First-principles data

With LAK, we obtain for cubic MgYCu4 (F-43m, no. 216) (remark: doubtful: it includes the strain energy of another functional's geometry) an E_form of -0.19 eV per atom.

With PET-OMat-S (machine-learned potential), we obtain for monoclinic Cs6GaBAs4 (C2, no. 5) (remark: doubtful: it relaxed to a cell whose proportions differ from the given one's by over 8%) a K_0 of 10 GPa.

With HSE06 hybrid DFT, we obtain for Mg2Cd2HgTe5 (Imm2) a cell parameter a of 4.627 Å, a b of 23.09 Å, a unit-cell parameter c of 6.495 Å, a D_calc of 5.323 g cm⁻³, a mean nearest-neighbor separation of 2.811 Å and a shortest interatomic distance d_min of 2.796 Å.

With HSE06 hybrid DFT, we obtain for the (10-10) trigonal MnIr3Al2 surface (P-3m1, no. 164) (film thickness 11.0 Å) a theoretical band gap of 0.00 eV.

With HSE06 hybrid DFT, we obtain for Y substituting for La in LaCu4In (F-43m) (25% Y) a theoretical energy gap between occupied and unoccupied states of 0.000 eV.

Calculations on monoclinic NbTi2Te5Se (Cm, no. 8) with SevenNet-0 (machine-learned potential) (remark: doubtful: it includes the strain energy of another functional's geometry) yield an E_form of -0.72 eV per atom.

With SG4, we obtain for Ba(Sr) in hexagonal SrPdAu4 (P-6m2, no. 187) (site fraction 1/6) a D(E) averaged from about 0.4 eV below to about 0.4 eV above E_F of 0.260 states/eV per atom.

With DFT (PBEsol), we obtain for the (110) monoclinic Ni2PtF8 surface (C2/m, no. 12) (film thickness 10.8 Å) (remark: not the ground state) an electron affinity χ of 5.99 eV.

Calculations on orthorhombic VPtB (Cmcm, no. 63) with HSEsol yield a D(E) averaged from about 0.2 eV below to about 0.2 eV above E_F of 0.478 states/eV per atom.

Calculations on neutral Si(Ni) in trigonal Ti2CoNi2Si4 (P-3m1, no. 164) (pure-element reservoirs, 36-atom supercell) with HSE06 hybrid DFT (remark: doubtful: it includes the strain energy of another functional's geometry) yield an energy of formation of 1.59 eV.

With PET-OMat-S (machine-learned potential), we obtain for neutral V(Ga) (site 1 of 3) in monoclinic Ga5N2As3 (C2, no. 5) (pure-element reservoirs, 30-atom supercell) an energy of formation of 2.85 eV.

With r2SCAN meta-GGA, we obtain for the (0001) D019 MoIr3 surface (film thickness 4.4 Å) a WF of 5.21 eV.

Calculations on neutral Zn(Sn) in monoclinic La2Zn5Sn (P21/m, no. 11) (pure-element reservoirs, 32-atom supercell) with vdW-DF2 (remark: doubtful: it includes the strain energy of another functional's geometry) yield an energy of formation of 0.16 eV.

Calculations on CsRb3Pd2H4 (Amm2) with HSE06 hybrid DFT yield an E_form of -0.31 eV per atom.

Calculations on B(N) (next to 6 W) in trigonal V2W3C2N3 (P3m1, no. 156) (site fraction 1/12) with BEEF-vdW (remark: doubtful: it includes the strain energy of another functional's geometry) yield a substitutional energy of -0.09 eV.

With HSE06 hybrid DFT, we obtain for the (010) surface of Cd2OS (Cm) (3.9 Å film) a mean nearest-neighbor separation of 2.175 Å, a geometric slab thickness excluding atomic radii of 3.585 Å and a shortest interatomic distance d_min of 2.072 Å.

Calculations on a neutral Ir vacancy (next to 6 Ca and 3 Sn) in CaIrSn (P31m) (27-atom cell, from the pure elements) with PET-OMat-S (machine-learned potential) yield an energy of formation of 0.49 eV.

With HSE06 hybrid DFT, we obtain for monoclinic HgZn4STe4 (Cm, no. 8) a theoretical band gap of 0.68 eV.

With HSE06 hybrid DFT, we obtain for the (010) monoclinic Al4PAsSb2 surface (Cm, no. 8) (film thickness 10.4 Å) an E_vac − E_VBM of 5.57 eV.

Calculations on monoclinic CsKLi2TiSe4 (P2, no. 3) with r2SCANh yield a median photon energy hν for optical transitions of 6.679 eV.

Calculations on the (010) surface of InAl2NAs2 (Cm) (3.7 Å film) with MS-PBEl (remark: doubtful: it includes the strain energy of another functional's geometry) yield a surface energy σ of 0.42 J/m^2.

With HSE06 hybrid DFT, we obtain for orthorhombic SrSnCdSb2 (Cmc21, no. 36) a theoretical band gap of 0.00 eV.

Calculations on the (110) orthorhombic AgHS surface (Ama2, no. 40) (film thickness 8.6 Å) with r2SCAN meta-GGA yield an electron affinity χ of 3.57 eV.

Calculations on Gd(Mo) in tetragonal BaMoO4 (site fraction 1/4) with HSE06 hybrid DFT yield a substitutional energy of 5.15 eV.

Calculations on Nb(Hf) (next to 3 C and 3 N) in trigonal Hf2ZrC2N (P3m1, no. 156) (site fraction 1/8) with r2SCAN+SOC yield a D(E) averaged from about 0.4 eV below to about 0.4 eV above E_F of 0.198 states/eV per atom.

With r2SCAN meta-GGA, we obtain for monoclinic Sr2ZnPAs (P21/m, no. 11) an electron effective mass m* of 0.57 mₑ.

With HSE06 hybrid DFT, we obtain for monoclinic MgBe2Te3 (Cc, no. 9) an average volume per atom of 25.7 Å³ per atom.

Calculations on a sheet of monoclinic NbMoS3Se (Cm, no. 8) (layer count 2) with HSE06+D3(BJ) (remark: doubtful: the run may have ended in a false, metastable or unconverged electronic or spin state) yield a theoretical band gap of 0.00 eV.

Calculations on Cu(Au) in hexagonal HfAuIn (P-6m2, no. 187) (site fraction 1/12) with r2SCAN meta-GGA yield a substitutional energy of 0.50 eV.

Calculations on FrVTe2 (C2/c) with r2SCAN meta-GGA yield an E_form of -0.83 eV per atom.

With DFT (PBEsol), we obtain for the (100) orthorhombic GdPd2Si surface (Pnma, no. 62) (film thickness 7.3 Å) a surface energy σ of 1.76 J/m^2.

Calculations on the (010) surface of Ta2NbAsP2 (Amm2) (19.9 Å film) with vdW-DF yield a WF of 4.27 eV.